{"compound": "Si0.5Ge0.5(100)-(2×1) with its dimer atoms each bearing one H", "system": "etch step (*Si)GeF3 + HF(g) → *SiH + GeF4(g) (HF breaking the last Ge-Si back bond; once the site has reacted with 2 HF), initial bond lengths at one Ge site: Ge–F 1.72, 1.74, 1.74 Å, Ge–Si 2.39 Å, cell area 1.22 nm²", "method": "HSE06-D3(BJ)//r2SCAN+rVV10", "remark": "not checked against measurements; one random arrangement of the alloy", "pre-reaction adsorption energy, negative for a bound state [eV]": -0.34, "reaction energy from the separated reactants to the separated products [eV]": 0.39, "reaction energy from the separated reactants to the adsorbed products, before desorption [eV]": 0.04, "E_des of the gaseous product [eV]": 0.35}
{"compound": "dimerized Si(100)-(2×1) with one terminal Si-Cl bond per dimer atom", "system": "etch step (*Si)2(*SiCl)Si• + CF4(g) → (*Si)2(*SiCl)SiF + CF3(g) (the dangling bond taking F from CF4), lateral cell size: 1.18 nm²", "method": "r2SCAN+rVV10", "remark": "not checked against measurements", "pre-reaction adsorption energy (negative = favorable) [eV]": -0.17, "reaction energy from separated reactants to separated products [eV]": -0.24, "reaction energy from separated reactants to adsorbed products [eV]": -0.43, "desorption energy of the gas-phase product [eV]": 0.19}